compound & space group & case & theory & result \\
\hline
Nb2Si3V2 & C2/m & - & MACE-MPA-0 (machine-learned potential) & shear modulus (VRH average) 64.38 GPa; Hill Young's modulus E_H 169.6 GPa; ν_VRH 0.317; v_L (polycrystal) 6.256 km s⁻¹; shear sound speed (polycrystalline) 3.238 km s⁻¹; Debye temperature Θ_D from the average sound velocity 443.9 K \\
CuGe8Hf4Ni3 & I-42m & - & PET-OMat-S (machine-learned potential) & shear modulus (VRH average) 66.53 GPa; Hill Young's modulus E_H 169.9 GPa; elastic modulus C11 223.4 GPa; elastic modulus C12 60.12 GPa; elastic modulus C13 99.93 GPa; elastic modulus C33 175.3 GPa \\
AgAlSe2O8 & C2/m & - & SevenNet-0+D3(BJ) (machine-learned potential) & shear modulus (VRH average) 28.71 GPa; Hill Young's modulus E_H 72.61 GPa; ν_VRH 0.265; v_L (polycrystal) 4.470 km s⁻¹; shear sound speed (polycrystalline) 2.528 km s⁻¹; Debye temperature Θ_D from the average sound velocity 356.3 K \\
Co2Cu & P-3m1 & - & MACE-MPA-0 (machine-learned potential) & shear modulus (VRH average) 87.34 GPa; Hill Young's modulus E_H 224.9 GPa; elastic modulus C11 323.9 GPa; elastic modulus C12 129.2 GPa; elastic modulus C13 86.01 GPa; elastic modulus C33 338.5 GPa \\
AuF2 & Cmce & - & rVV10 & shear modulus (VRH average) 10.78 GPa; Hill Young's modulus E_H 29.89 GPa; ν_VRH 0.386 \\
In4S2SeTe & P1 & - & MACE-MPA-0+D3(BJ) (machine-learned potential) & shear modulus (VRH average) 14.39 GPa; Hill Young's modulus E_H 36.38 GPa; highest Γ-point phonon frequency of the simulation cell 279.9 cm⁻¹; ΔE relative to the Cm ordered structure (50% unlike pairs) 3.659 meV/atom; ν_VRH 0.264 \\
F4H2Sr & Fddd & - & PET-MAD-S 1.6 (machine-learned potential) & shear modulus (VRH average) 15.62 GPa; Hill Young's modulus E_H 42.46 GPa; ν_VRH 0.359; v_L (polycrystal) 4.729 km s⁻¹; shear sound speed (polycrystalline) 2.216 km s⁻¹; Debye temperature Θ_D from the average sound velocity 321.3 K \\
FeNi5 & Cmmm & - & MEAM (force field) & shear modulus (VRH average) 88.86 GPa; Hill Young's modulus E_H 229.5 GPa; ν_VRH 0.291; v_L (polycrystal) 5.895 km s⁻¹; shear sound speed (polycrystalline) 3.199 km s⁻¹; Debye temperature Θ_D from the average sound velocity 475.9 K \\
CdHg3Se8Zn4 & P3m1 & - & r²SCAN & shear modulus (VRH average) 19.38 GPa; Hill Young's modulus E_H 52.13 GPa; elastic modulus C11 80.08 GPa; elastic modulus C12 43.39 GPa; elastic modulus C13 38.90 GPa \\
F8Li6Sr & R-3 & - & PET-MAD-S 1.6 (machine-learned potential) & shear modulus (VRH average) 25.64 GPa; Hill Young's modulus E_H 67.23 GPa; elastic modulus C11 100.7 GPa; elastic modulus C12 45.21 GPa; elastic modulus C13 38.58 GPa; elastic modulus C33 88.86 GPa \\
GaPdPt2Sc4 & R-3m & - & MACE-MPA-0 (machine-learned potential) & shear modulus (VRH average) 39.51 GPa; Hill Young's modulus E_H 105.7 GPa; elastic modulus C11 169.1 GPa; elastic modulus C12 82.48 GPa; elastic modulus C13 74.07 GPa; elastic modulus C33 176.2 GPa \\
BiGaIr2Nb2 & I-42d & on the lattice of Nb2Co2GaBi & MACE-MPA-0 (machine-learned potential) & shear modulus (VRH average) 50.85 GPa; Hill Young's modulus E_H 145.4 GPa; elastic modulus C11 413.9 GPa; elastic modulus C12 308.7 GPa; elastic modulus C13 313.9 GPa; elastic modulus C33 425.3 GPa \\